Calculations on AlNdNi4 in #65 with r2SCAN meta-GGA yield a crystal density of 7.84 g/cm3, an E_compound − E_competing phases of -26 meV per atom and an electronic density of states at the Fermi level N(E_F) of 0.44 per eV per atom.
Calculations on Cu2In2S5Zn in #8 with r²SCAN+rVV10 yield a crystal density of 4.69 g/cm3, an E_compound − E_competing phases of 12 meV per atom and an atomisation energy per atom of 3.75 eV atom⁻¹.
With r2SCAN meta-GGA, we obtain for Al2CS in Pna21 a crystal density of 2.67 g/cm3, an E_compound − E_competing phases of -34 meV per atom and an atomisation energy per atom of 5.17 eV atom⁻¹.
Calculations on Zr5Sb3S in P63/mcm with r2SCAN meta-GGA yield a crystal density of 7.51 g/cm3, an E_compound − E_competing phases of -6 meV per atom, an atomisation energy per atom of 5.40 eV atom⁻¹ and an electronic density of states at the Fermi level N(E_F) of 0.51 per eV per atom.
Calculations on Mo8Ga41 in R-3 with r2SCAN meta-GGA yield a crystal density of 7.11 g/cm3, an E_compound − E_competing phases of 24 meV per atom, an atomisation energy per atom of 3.41 eV atom⁻¹ and an electronic density of states at the Fermi level N(E_F) of 0.38 per eV per atom.
With r2SCAN meta-GGA, we obtain for Bi15O64ScV16 in #119 a crystal density of 6.13 g/cm3, an E_compound − E_competing phases of 5 meV per atom and an atomisation energy per atom of 5.25 eV atom⁻¹.
With r2SCAN meta-GGA, we obtain for Sb8Se3 in #166 a crystal density of 6.02 g/cm3, an E_compound − E_competing phases of 21 meV per atom, an atomisation energy per atom of 2.65 eV atom⁻¹ and an electronic density of states at the Fermi level N(E_F) of 0.06 per eV per atom.
Calculations on Hf2NbMn3 in Amm2 with r2SCAN meta-GGA yield a crystal density of 10.09 g/cm3, an E_compound − E_competing phases of 45 meV per atom, an atomisation energy per atom of 4.92 eV atom⁻¹ and an electronic density of states at the Fermi level N(E_F) of 0.87 per eV per atom.
Calculations on CrO24Pb7Zr8 in #1 with B3LYP yield a crystal density of 7.22 g/cm3 and an E_compound − E_competing phases of 82 meV per atom.
Calculations on CuHg2AlSe4 in I-42m with r²SCAN+rVV10 yield a crystal density of 6.73 g/cm3, an E_compound − E_competing phases of 21 meV per atom and an atomisation energy per atom of 3.00 eV atom⁻¹.
With r2SCAN meta-GGA, we obtain for Ba2ZnUO6 in Fm-3m a crystal density of 7.56 g/cm3, an E_compound − E_competing phases of 5 meV per atom and an atomisation energy per atom of 5.83 eV atom⁻¹.
Calculations on CEr5Ge3 in #193 with r2SCAN meta-GGA yield a crystal density of 9.13 g/cm3, an E_compound − E_competing phases of 15 meV per atom and an electronic density of states at the Fermi level N(E_F) of 0.68 per eV per atom.
Calculations on Ti3IrO in Cmcm with r2SCAN meta-GGA yield a crystal density of 8.71 g/cm3, an E_compound − E_competing phases of 0 meV per atom, an atomisation energy per atom of 6.40 eV atom⁻¹ and an electronic density of states at the Fermi level N(E_F) of 0.66 per eV per atom.
Calculations on Ba2La2O5 in #62 with r2SCAN meta-GGA yield a crystal density of 5.63 g/cm3, an E_compound − E_competing phases of 70 meV per atom and an atomisation energy per atom of 6.12 eV atom⁻¹.
Calculations on ScInTe3 in Cmc21 with r²SCAN+rVV10 yield a crystal density of 5.43 g/cm3, an E_compound − E_competing phases of 17 meV per atom and an atomisation energy per atom of 3.76 eV atom⁻¹.
With r²SCAN+rVV10, we obtain for AuInSe2 in Ibam a crystal density of 7.38 g/cm3, an E_compound − E_competing phases of 5 meV per atom and an atomisation energy per atom of 3.40 eV atom⁻¹.